With RPBE//rev-vdW-DF2, we obtain for MoO2Cl2 adsorbed on Mo(110) already carrying 6.2 O adatoms per square nanometre (1.12 nm² cell) (remark: the same calculation in rev-vdW-DF2 missed its lab check on clean surfaces; the layer rearranges into a higher form than its reference, and a lower one may exist; an adsorbed state may be short-lived; it may split as it lands) an adsorption energy (negative if bound) of -1.68 eV and a change in adsorption energy from the clean surface (positive if weaker) of 1.20 eV. With PBE0-D3(BJ)//ωB97X-D3(BJ), we obtain for the gas-phase dissociative ionization e⁻ + Ti(MeCp)I3 → Ti(MeCp)I2⁺ + I + 2 e⁻ (remark: not checked against measurements) a thermochemical threshold energy at 0 K of 9.64 eV. With ωB97M-V//ωB97X-D3(BJ), we obtain for the gas-phase abstraction pathway from IrCl3 + SiH3 to IrCl2 + SiH3Cl (remark: this method missed its lab check on activation energies; strong spin-orbit coupling is left out) an activation enthalpy at 298 K (from separated reactants, quartet path) of -199.3 kJ/mol. Calculations on Ga-doped layered hexagonal Al0.67Sc0.33N (8.33% of cation sites, layers held flat) (clamped to the wurtzite phase's (0001) plane at +2% biaxial strain, one quasi-random Al28Sc16Ga4N48 cell) with r²SCAN+rVV10 (remark: not checked against measurements) yield a lattice constant a of 3.331 Å and a lattice constant c of 4.432 Å. Calculations on the gas-phase dissociative ionization e⁻ + iBu → iPr + CH2⁺ + 2 e⁻ (parent molecule: isobutyl radical) with ωB97M-V//ωB97X-D3(BJ) (remark: not checked against measurements) yield a thermochemical threshold energy at 0 K of 14.37 eV. Calculations on the etch step *GaCl + Cl2(g) → *GaCl-Cl + Cl (on 1 N) (Cl2 splitting its Cl-Cl bond; once the site has reacted with 1 Cl2) on adsorbate-free GaN(10-10) (0.99 nm² cell) with HSE06-D3(BJ)//r²SCAN+rVV10 (remark: not checked against measurements; a barrierless path may exist; a higher saddle may lie on the way; a lower path may exist; other bonds change too; the product is barely a minimum; the product isn't quite the equation's; the saddle covers only a later part of the step; the saddle covers only part of the step) yield a reverse barrier of 0.05 eV. Calculations on C2H4 adsorption on OH- and H-covered Si(100)-2×1, one OH and one H per dimer, all OH on the same side of the row (coverage 0.85 per nm², intact) with RPBE-D3//r²SCAN+rVV10 (remark: not checked against measurements; at best metastable, as a reacted form is lower in r2SCAN+rVV10) yield an adsorption energy (negative if bound) of -0.31 eV. With r²SCAN+SOC, we obtain for PtHg2 [P4/mmm, no. 123] (r2SCAN structure) (remark: the lattice has imaginary phonons at 295 K in one or more functionals) a product ρλ of resistivity and mean free path (constant mean free path, along a) of 12.0 ×10⁻¹⁶ Ω m², a product ρλ of resistivity and mean free path (constant mean free path, along c) of 18.9 ×10⁻¹⁶ Ω m² and a product ρλ of resistivity and mean free path (constant mean free path, from the conductivity's mean over directions) of 13.6 ×10⁻¹⁶ Ω m². Calculations on the second intermediate in the aqueous cleavage of the Si-O bond of Si(OH)F2-OH by HF2⁻ (3 further explicit waters, etchant at 1 mol/L, associative path; at this point: adduct) with ωB97M-V/SMD//B3LYP-D4 yield a Si-O Wiberg bond order (bond to the leaving group) of 0.48, an intrinsic atomic orbital charge on the central Si of 1.95 e and an intrinsic atomic orbital charge on the leaving O of -0.78 e. With CCSD(T)//ωB97X-D3(BJ), we obtain for gaseous MoI3 (name: molybdenum triiodide) (remark: not checked against measurements) a vertical ionization energy of 8.09 eV, an adiabatic ionization energy of 8.15 eV and an adiabatic electron affinity of 2.97 eV. With LAK on r²SCAN geometries, we obtain for an In atom (bonded to 6 O; 3.47 Å from the defect) at interstitial H (charge +1; as a hydroxyl; nearest metals Ga at 2.4 Å, In at 2.5 Å, Ga at 2.5 Å, In at 2.5 Å and In at 2.6 Å) in indium gallium oxide (amorphous, 3 In per 1 Ga) (remark: such values missed their lab check, which had only other elements; a learned potential made the glass; the structure isn't a minimum in HSE06) a quadrupole coupling C_Q of ¹¹⁵In of -155 MHz. Calculations on MoOCl2 adsorbed on Si-terminated hexagonal MoSi2(10-11) with RPBE//rev-vdW-DF2 (remark: the same calculation in rev-vdW-DF2 missed its lab check on binding energies) yield a harmonic free energy of adsorption at 10 Pa (200 °C) of -1.16 eV, a harmonic free energy of adsorption at 10 Pa (300 °C) of -0.86 eV and a harmonic free energy of adsorption at 10 Pa (400 °C) of -0.56 eV. With optB88-vdW//rev-vdW-DF2, we obtain for Co(iPr-amd)2 adsorbed on Si-terminated CoSi2(111) (iPr-amd: N,N'-diisopropylacetamidinate) (remark: the same calculation in rev-vdW-DF2 missed its lab check) an adsorption energy (negative if bound) of -2.85 eV and a formation energy (against Co(s), CH4(g), NH3(g) and H2(g)) of 12.04 eV. Calculations on the reaction Ru(EtCp)(dmpd)* + O* → Ru(EtCp)* + CH3C(CH2)CHC(CH2)(CH3)O* on Ru(10-15) (dmpd: 2,4-dimethylpentadienyl) with r²SCAN+rVV10//rev-vdW-DF2 (remark: this method puts whole depositions too far uphill) yield a reaction energy (each species adsorbed separately) of -0.75 eV. With RPBE, we obtain for Sb substituting for Si at the metastable form of the coincidence interface of Si-terminated NiSi2(111) with O-terminated α-quartz SiO2(0001) (one solute atom per 0.88 nm², matched at 7:4 surface cells, rotated by 19.1°, SiO2 strained by 2.4% and 2.4%) (remark: the same calculation in r2SCAN missed its lab check; an idealized interface, with no sites tried inside the SiO2; the partner has distorted; the clean interface may be only metastable; the fracture surfaces are metastable; the conductor would break within itself first; the bare oxygen-rich face may have a lower form) a Rice-Wang change in the work of separation per solute atom (negative if embrittling) (solute on the NiSi2 fracture surface) of -0.71 eV. With r²SCAN + transition-state theory, we obtain for amorphous indium gallium zinc oxide (In:Ga:Zn = 2:1:1 in atomic ratio) with interstitial hydrogen (171-atom sample no. 6) (remark: a learned potential made the glass; the activation energy is too high, to judge by measurements) a log10 of the defect's diffusivity in cm²/s (charge +1, at 100 °C) of -18.3, a log10 of the defect's diffusivity in cm²/s (charge +1, at 200 °C) of -14.8, a log10 of the defect's diffusivity in cm²/s (charge +1, at 300 °C) of -12.6 and a log10 of the defect's diffusivity in cm²/s (charge +1, at 400 °C) of -11.0. Calculations on wurtzite AlN with In on 4.17% of the cation sites and La on 4.17% of the cation sites (stress-free, one quasi-random Al44In2La2N48 cell, single domain) with r²SCAN+rVV10 yield a clamped-ion piezoelectric constant e33 of -0.51 C/m², an internal-strain part of the piezoelectric constant e33 of 1.98 C/m² and a clamped-ion elastic constant C33 of 446 GPa. Calculations on a single Cl atom on hydroxylated monoclinic-phase ZrO2(-111) with a bridging OH density of 4.5 nm⁻² (coverage 0.75 per nm²) with r²SCAN+rVV10 (remark: not checked against measurements) yield an adsorption energy (negative if bound) of -1.59 eV and an adsorption energy (against half a free Cl2 molecule) of -0.28 eV. Calculations on C2H4* + O* -> CH2CH* + OH* on Rh (111) with rev-vdW-DF2 yield a C-H distance in the transition state (breaking bond) of 1.44 Å, a H-O distance in the transition state (forming bond) of 1.27 Å, a magnitude of the transition state's imaginary frequency (rigid slab) of 1650 cm-1, a net Bader charge on the adsorbate in the transition state of -0.79 e and a zero-point correction to the forward barrier of -0.21 eV. Calculations on an inhibitor layer of methanethiol (bound by MeSH + OH* → CH3S* + H2O) on amorphous Al2O3 surface with an OH density of 7.2 nm⁻² (1.11 nm² cell) with ωB97M-V//r²SCAN+rVV10 (remark: r2SCAN+rVV10 missed its lab check on layers' densities and losses; one patch of a glass that a learned potential made; the full layer is unfavourable at 200 °C and 100 Pa; the slab has a lower form) yield a saturation coverage (until sites run out or further molecules gain over 0.5 eV less than the first) of 5.4 molecules per nm². Calculations on the boron–silver neutral-atom pair in isolation (lowest electronic state found, relative to the separate atoms) with scalar-relativistic PBE0 (remark: not checked against measurements) yield an interaction energy (0.4 Å apart) of 922.5 eV, an interaction energy (0.45 Å apart) of 672.6 eV, an interaction energy (0.5 Å apart) of 504.0 eV, an interaction energy (0.6 Å apart) of 295.5 eV, an interaction energy (0.7 Å apart) of 170.4 eV and an interaction energy (0.8 Å apart) of 98.11 eV. With r²SCAN on r²SCAN+rVV10 geometries, we obtain for one H2 molecule in a-SiOₓ (x = 1.5, Si44O66 model) (at one cell's lowest site, centred 2.94 Å from the nearest atom of the undisturbed glass, closest contact H to O 2.70 Å) (remark: not checked against measurements; the glass is a bond-switching model) a solution energy (from the free gas, negative if bound) of -0.05 eV. With r²SCAN+rVV10, we obtain for rutile-type TiO2 with 1 substitutional Al on the Ti sublattice and 1 interstitial H per 8-formula-unit cell (lowest arrangement found, (101) film clamped to the lattice of RuO2, space group P1) (remark: not checked against measurements; for one orientation of the dopants) an effective coordination number of Ti of 5.8, a largest displacement of Ti from its ideal site of 0.21 Å, a largest displacement of O from its ideal site of 0.25 Å, a mean bond length of H of 0.985 Å, a shortest bond of H of 0.985 Å and an effective coordination number of H of 1. With PBEsol on r²SCAN+rVV10 geometries, we obtain for an Sc_Al + O_N complex at the (21-30)-plane 180° domain wall in wurtzite AlN (an IDB* with a kink every 2½ cells, whose step moves those kinks, charge +1, defect at (0.333, 0.667, 0) and (-0.333, 0.333, 0) of the non-polar parent's cell, one defect per 82 Å² of wall) (remark: not checked against measurements; uncorrected for its images' field, which can attract the wall) a binding energy to the wall (positive if they attract) of 0.195 eV and a size of its energy difference between the two domains of 0.000 eV.